Within ωB97M-V/SMD//B3LYP-D4, the aqueous cleavage of the Si-O bond of Si(OH)3-OH by HF (6 further explicit waters, etchant at 1 mol/L, associative path) (remark: this method missed its lab check; the change with temperature is unreliable) is found to have a Δ‡G at 80 °C (greatest increase from the reactants or any preceding local minimum) of 69.5 kJ mol⁻¹ and a lg(k/s⁻¹) per bond from Eyring theory at 80 °C and c(etchant) = 1 mol/L of 2.6. Within ωB97M-V/SMD//B3LYP-D4, the Ge-Ge bond oxidation of GeH(GeH3)2-GeH3 (germanium cluster model) by H2O2 with F⁻ in aqueous solution (1 mol dm⁻³ preassociated etchant, 3 further water molecules treated explicitly, oxidation in one elementary step) (remark: this method missed its lab check; the change with temperature is unreliable; ωB97M-V's barriers for Ge and SiGe are far above those from measured etch rates) is found to have a Δ‡G at 80 °C (greatest increase from the reactants or any preceding local minimum) of 174.4 kJ mol⁻¹ and a common logarithm of the transition-state theory (TST) rate per bond per second with 1 molar pre-associated etchant at 80 °C of -12.9. Within ωB97M-V/SMD//B3LYP-D4, Si-O bond breaking by H3PO4(aq) in SiO2 modeled as a Si(OH)2F-OSi(OH)3 cluster (1 M etchant, 6 more waters treated explicitly, associative channel) (remark: this method missed its lab check; the change with temperature is unreliable) is found to have a Δ‡G at 80 °C (greatest increase from the reactants or any preceding local minimum) of 72.0 kJ mol⁻¹, a lg(k/s⁻¹) per bond from Eyring theory at 80 °C and c(etchant) = 1 mol/L of 2.2, a Δ‡G at 160 °C (greatest increase from the reactants or any preceding local minimum) of 93.5 kJ mol⁻¹ and a lg(k/s⁻¹) per bond from Eyring theory at 160 °C and c(etchant) = 1 mol/L of 1.7. Within ωB97M-V/SMD//B3LYP-D4, HF2⁻-induced splitting of SiF3-OSi(OH)3 (SiO2 model cluster) at its Si–O bond under aqueous conditions (1 M etchant, 2 more waters treated explicitly, associative channel) (remark: this method missed its lab check; the change with temperature is unreliable) is found to have a Δ‡G at 80 °C (greatest increase from the reactants or any preceding local minimum) of 26.5 kJ mol⁻¹ and a lg(k/s⁻¹) per bond from Eyring theory at 80 °C and c(etchant) = 1 mol/L of 8.9. the aqueous cleavage of the Ge-Si bond of GeH2(SiH3)-SiH3 (a cluster model of SiGe) by F⁻ (6 further explicit waters, etchant at 1 mol/L, direct path with no adduct) was studied in ωB97M-V/SMD//B3LYP-D4 (remark: this method missed its lab check; the change with temperature is unreliable; rough, as its top isn't a saddle; ωB97M-V's barriers for Ge and SiGe are far above those from measured etch rates), where its Δ‡G at 80 °C (greatest increase from the reactants or any preceding local minimum) equals 169.3 kJ mol⁻¹ and its lg(k/s⁻¹) per bond from Eyring theory at 80 °C and c(etchant) = 1 mol/L equals -12.2. Within ωB97M-V/SMD//B3LYP-D4, the aqueous oxidation of the Si-Ge bond of Si(OH)3-GeH3 (a cluster model of SiGe) by H2O2 with NH3 (3 further explicit waters, etchant at 1 mol/L, its parts already together, multistep oxidation) (remark: this method missed its lab check; the change with temperature is unreliable; ωB97M-V's barriers for Ge and SiGe are far above those from measured etch rates) is found to have a Δ‡G at 80 °C (greatest increase from the reactants or any preceding local minimum) of 67.4 kJ mol⁻¹ and a common logarithm of the transition-state theory (TST) rate per bond per second with 1 molar pre-associated etchant at 80 °C of 2.9. Within ωB97M-V/SMD//B3LYP-D4, the aqueous cleavage of the Si-O bond of Si-OH at a corner of the cube Si8O12, whose other corners bear H (a cluster model of SiO2) by F⁻ (3 further explicit waters, etchant at 1 mol/L, associative path) (remark: this method missed its lab check; the change with temperature is unreliable) is found to have a Δ‡G at 80 °C (greatest increase from the reactants or any preceding local minimum) of 121.8 kJ mol⁻¹ and a lg(k/s⁻¹) per bond from Eyring theory at 80 °C and c(etchant) = 1 mol/L of -5.2. Within ωB97M-V/SMD//B3LYP-D4, the aqueous oxidation of the Si-Si bond of SiH2(OH)-SiH3 (a cluster model of silicon) by H2SO5 (3 further explicit waters, etchant at 1 mol/L, its parts already together, multistep oxidation) (remark: this method missed its lab check; the change with temperature is unreliable) is found to have a Δ‡G at 80 °C (greatest increase from the reactants or any preceding local minimum) of 96.2 kJ mol⁻¹, a common logarithm of the transition-state theory (TST) rate per bond per second with 1 molar pre-associated etchant at 80 °C of -1.4, a Δ‡G at 130 °C (greatest increase from the reactants or any preceding local minimum) of 104.7 kJ mol⁻¹ and a common logarithm of the transition-state theory (TST) rate per bond per second with 1 molar pre-associated etchant at 130 °C of -0.6. Within ωB97M-V/SMD//B3LYP-D4, aqueous Ta-O scission with F⁻ as the etching species (TaO(OH)2-OTaO(OH)2 cluster for Ta2O5) (with 1 additional explicit H₂O, etchant 1 mol/L, path beginning with the incoming ligand binding to the metal) (remark: this method missed its lab check; the change with temperature is unreliable; the metal has fewer neighbors than in many solids, so may react far more easily than its film; the metal may hold too few waters; with so few waters the barrier may be far off; ωB97M-V's barriers on metals are below measured ones; forms with a further bridge, which can be much lower, were left out) is found to have a Δ‡G at 80 °C (greatest increase from the reactants or any preceding local minimum) of 47.5 kJ mol⁻¹ and a lg(k/s⁻¹) per bond from Eyring theory at 80 °C and c(etchant) = 1 mol/L of 5.8. Si-H bond oxidation by CH3CO3H with HF in aqueous solution, SiH2(GeH3)-H cluster model of SiGe (1 mol dm⁻³ preassociated etchant, 3 further water molecules treated explicitly, oxidation in more than one elementary step) was studied in ωB97M-V/SMD//B3LYP-D4 (remark: this method missed its lab check; the change with temperature is unreliable), where its Δ‡G at 80 °C (greatest increase from the reactants or any preceding local minimum) equals 148.6 kJ mol⁻¹ and its common logarithm of the transition-state theory (TST) rate per bond per second with 1 molar pre-associated etchant at 80 °C equals -9.1. the aqueous cleavage of the Ga-O bond of GaF2(H2O)-OGa(OH)2(H2O) (a cluster model of Ga2O3) by HF (3 further explicit waters, etchant at 1 mol/L, a path on which the metal first binds the new group) was studied in ωB97M-V/SMD//B3LYP-D4 (remark: this method missed its lab check; the change with temperature is unreliable; the metal has fewer neighbors than in many solids, so may react far more easily than its film; the metal may hold too few waters; ωB97M-V's barriers on metals are below measured ones; forms with a further bridge, which can be much lower, were left out), where its Δ‡G at 80 °C (greatest increase from the reactants or any preceding local minimum) equals 45.4 kJ mol⁻¹ and its lg(k/s⁻¹) per bond from Eyring theory at 80 °C and c(etchant) = 1 mol/L equals 6.2. aqueous Si–N cleavage of the Si(NHSiH3)(NH2)2-NH2 cluster model of SiN_x with water as the reactant and NH3 as the promoter (1 M etchant, 3 more waters treated explicitly, associative channel) was studied in ωB97M-V/SMD//B3LYP-D4 (remark: this method missed its lab check; the change with temperature is unreliable; ωB97M-V's Si-N barriers are far below those from measured etch rates), where its Δ‡G at 80 °C (greatest increase from the reactants or any preceding local minimum) equals 81.8 kJ mol⁻¹ and its lg(k/s⁻¹) per bond from Eyring theory at 80 °C and c(etchant) = 1 mol/L equals 0.8. Within ωB97M-V/SMD//B3LYP-D4, Si-Si bond cleavage at SiH(OH)-SiH2 in the ring SiH(OH)(SiH2)5 by OH⁻ in aqueous solution (a-Si cluster model) (1 M etchant, 3 more waters treated explicitly, associative channel) (remark: this method missed its lab check; the change with temperature is unreliable) is found to have a Δ‡G at 80 °C (greatest increase from the reactants or any preceding local minimum) of 55.5 kJ mol⁻¹ and a lg(k/s⁻¹) per bond from Eyring theory at 80 °C and c(etchant) = 1 mol/L of 4.7.